Relaxed structures from a DFT study of a (100) superlattice of anatase TiO2 and SiO2; 3 and 1 cation planes in turn, stress-free

They can include metastable forms, forms that only their symmetry keeps from distorting, and reference structures, such as a clean host or a free molecule. Many lattices were held, and may come from another functional. Learned potentials proposed many of the starting structures, and made any amorphous part.

A crystal, started in the anatase structure (Ti3SiO8), relaxed in PBEsol with the lattice free:
{"group": "Pmma", "cell": {"a": 3.724, "b": 7.385, "c": 9.304}, "sites": [["O", "2e", 0.25, 0, 0.3061], ["O", "2e", 0.25, 0, 0.9249], ["O", "2f", 0.25, 0.5, 0.3294], ["O", "2f", 0.25, 0.5, 0.9127], ["O", "4k", 0.25, 0.2401, 0.5832], ["O", "4k", 0.25, 0.2401, 0.1524], ["Si", "2e", 0.25, 0, 0.1144], ["Ti", "2f", 0.25, 0.5, 0.1203], ["Ti", "4k", 0.25, 0.2464, 0.3684]]}

A crystal, started in the anatase structure (Ti3SiO8), relaxed in r2SCAN+rVV10 with the lattice free:
{"group": "Pmma", "cell": {"a": 3.723, "b": 7.384, "c": 9.267}, "sites": [["O", "2e", 0.25, 0, 0.3056], ["O", "2e", 0.25, 0, 0.9247], ["O", "2f", 0.25, 0.5, 0.3299], ["O", "2f", 0.25, 0.5, 0.9119], ["O", "4k", 0.25, 0.2394, 0.5839], ["O", "4k", 0.25, 0.2395, 0.1512], ["Si", "2e", 0.25, 0, 0.1138], ["Ti", "2f", 0.25, 0.5, 0.1205], ["Ti", "4k", 0.25, 0.2457, 0.368]]}

A crystal, started in the anatase structure (Ti3SiO8), relaxed in LDA with the lattice free:
{"group": "Pmma", "cell": {"a": 3.696, "b": 7.329, "c": 9.23}, "sites": [["O", "2e", 0.25, 0, 0.3067], ["O", "2e", 0.25, 0, 0.9244], ["O", "2f", 0.25, 0.5, 0.3298], ["O", "2f", 0.25, 0.5, 0.9125], ["O", "4k", 0.25, 0.2401, 0.5834], ["O", "4k", 0.25, 0.2402, 0.1522], ["Si", "2e", 0.25, 0, 0.1146], ["Ti", "2f", 0.25, 0.5, 0.1205], ["Ti", "4k", 0.25, 0.2465, 0.3686]]}
